{"compound": "substitutional Al at a site 4.2 Å below the Ru(0001) surface", "method": "RPBE on rescaled rev-vdW-DF2 geometries", "remark": "the same calculation in rev-vdW-DF2 missed its lab check on pure metals", "ΔE_sub (Al from Al(s), Ru to Ru(s)) [eV]": -0.64}
{"compound": "one arsenic atom incorporated on the niobium sublattice of NbSi2 at 0.7 Å below the silicon-terminated (10-12) face", "system": "As relaxes off the site", "method": "BEEF-vdW on rescaled rev-vdW-DF2 geometries", "remark": "the same calculation in rev-vdW-DF2 missed its lab check on pure metals", "energy change on replacing one niobium atom with arsenic drawn from gaseous AsH3 less 3/2 H2, the removed atom going to solid niobium [eV]": 0.79}
{"compound": "substitutional S at the Si site 4.2 Å below the Si-terminated (011) surface of MnP-type RhSi", "system": "axes b < a < c", "method": "RPBE on rescaled rev-vdW-DF2 geometries", "remark": "the same calculation in rev-vdW-DF2 missed its lab check on pure metals; run without spin, though it may be magnetic", "S-for-Si substitutional energy with μ(S) = E(H2S, gas) − E(H2, gas) and μ(Si) = E(solid Si) per atom [eV]": 1.69}
{"compound": "Si-terminated IrSi(011) slab with Br substituted at one Si site 2.7 Å below the surface", "system": "axes b < a < c", "method": "BEEF-vdW on rescaled rev-vdW-DF2 geometries", "remark": "the same calculation in rev-vdW-DF2 missed its lab check on pure metals; a whole plane shifted sideways, so it may depend on the slab's size", "E_sub (Br from HBr(g) − ½H2(g), Si to Si(s)) [eV]": 4.71}
{"compound": "substitutional Si at a site 2.2 Å below the Ti(0001) surface", "method": "BEEF-vdW on rescaled rev-vdW-DF2 geometries", "remark": "the same calculation in rev-vdW-DF2 missed its lab check on pure metals; magnetic, but relaxed without spin", "ΔE_sub (Si from Si(s), Ti to Ti(s)) [eV]": -1.47, "energy change on moving the impurity to this site from an equivalent site 4.5 Å below the surface [eV]": 0.16}
{"compound": "W in place of one Al atom in the top plane of the Al/Co-terminated CoAl(110) surface", "method": "RPBE on rescaled rev-vdW-DF2 geometries", "remark": "the same calculation in rev-vdW-DF2 missed its lab check on pure metals", "ΔE_sub (W from W(s), Al to Al(s)) [eV]": 1.53, "energy change on moving the impurity to this site from an equivalent site 4.1 Å below the surface [eV]": 0.05}
{"compound": "substitutional Cl at a site 3.8 Å below the Ir(100) surface", "method": "BEEF-vdW on rescaled rev-vdW-DF2 geometries", "remark": "the same calculation in rev-vdW-DF2 missed its lab check on pure metals; the real surface reconstructs, unlike this one", "E_sub (Cl from HCl(g) − ½H2(g), Ir to Ir(s)) [eV]": 5.08}
{"compound": "Mo_Ni defect 0.3 Å beneath the Ni/Si-terminated (111) surface of NiSi", "system": "axes b < a < c, Mo relaxes off the site", "method": "BEEF-vdW on rescaled rev-vdW-DF2 geometries", "remark": "the same calculation in rev-vdW-DF2 missed its lab check on pure metals", "Mo-for-Ni substitutional energy E_subst (reference states: pure solid Mo, pure ferromagnetic solid Ni) [eV]": 1.14, "energy change on moving the impurity to this site from an equivalent site 4.0 Å below the surface [eV]": -0.16}
{"compound": "P-substituted Mo(110) (one host atom replaced in the top layer)", "method": "rev-vdW-DF2", "remark": "this method missed its lab check on pure metals", "energy change on replacing one molybdenum atom with phosphorus drawn from gaseous PH3 less 3/2 H2, the removed atom going to solid molybdenum [eV]": -2.07, "energy change on moving the impurity to this site from an equivalent site 4.4 Å below the surface [eV]": -1.79}
{"compound": "substitutional Ni on the Al site 2.1 Å beneath the Al/Ni-terminated (110) surface of NiAl", "method": "RPBE on rescaled rev-vdW-DF2 geometries", "remark": "the same calculation in rev-vdW-DF2 missed its lab check on pure metals", "formation energy of substitutional Ni with respect to elemental solid Al and ferromagnetic bulk Ni [eV]": 1.12, "energy change on moving the impurity to this site from an equivalent site 4.2 Å below the surface [eV]": 0.07}
{"compound": "one titanium atom incorporated on the platinum sublattice of PtSi at 1.0 Å below the silicon-terminated (011) face", "system": "axes b < a < c", "method": "r2SCAN+rVV10 on rescaled rev-vdW-DF2 geometries", "remark": "the same calculation in rev-vdW-DF2 missed its lab check on pure metals", "ΔE_sub (Ti from Ti(s), Pt to Pt(s)) [eV]": 0.58, "energy change on moving the impurity to this site from an equivalent site 4.0 Å below the surface [eV]": 0.26}
{"compound": "H substituting for one Al atom at a depth of 2.3 Å in Al-terminated θ-CuAl2(001)", "system": "H sits at the side of the vacancy, whose formation is included", "method": "RPBE on rescaled rev-vdW-DF2 geometries", "remark": "the same calculation in rev-vdW-DF2 missed its lab check on pure metals", "substitution energy (H taken from gaseous ½ H2, Al returned to solid Al) [eV]": 1.22, "energy change on moving the impurity to this site from an equivalent site 4.7 Å below the surface [eV]": -0.19}
{"compound": "Br in place of one Si atom in the top plane of the Mo/Si-terminated tetragonal MoSi2(110) surface", "system": "Br relaxes off the site", "method": "r2SCAN+rVV10 on rescaled rev-vdW-DF2 geometries", "remark": "the same calculation in rev-vdW-DF2 missed its lab check on pure metals", "E_sub (Br from HBr(g) − ½H2(g), Si to Si(s)) [eV]": -0.66, "energy change on moving the impurity to this site from an equivalent site 4.5 Å below the surface [eV]": -5.11}
{"compound": "substitutional N at a site 3.1 Å below the W(100) surface", "system": "N relaxes off the site", "method": "r2SCAN+rVV10 on rescaled rev-vdW-DF2 geometries", "remark": "the same calculation in rev-vdW-DF2 missed its lab check on pure metals", "energy change on replacing one tungsten atom with nitrogen drawn from gaseous NH3 less 3/2 H2, the removed atom going to solid tungsten [eV]": 3.22, "energy change on moving the impurity to this site from an equivalent site 4.6 Å below the surface [eV]": -0.06}
{"compound": "one Mo atom filling a single Sc vacancy in the top atomic layer of the Sc-terminated (010) facet of ScSi", "system": "axes c < a < b", "method": "BEEF-vdW on rescaled rev-vdW-DF2 geometries", "remark": "the same calculation in rev-vdW-DF2 missed its lab check on pure metals", "ΔE_sub (Mo from Mo(s), Sc to Sc(s)) [eV]": 1.72}
{"compound": "single Sn_Si defect in the first atomic layer of Co/Si-terminated CoSi(100)", "method": "r2SCAN+rVV10 on rescaled rev-vdW-DF2 geometries", "remark": "the same calculation in rev-vdW-DF2 missed its lab check on pure metals; the slab may have a lower magnetic state; the clean slab may be magnetic", "energy to substitute tin for silicon, with solid α-tin and solid silicon as reservoirs [eV]": 0.38}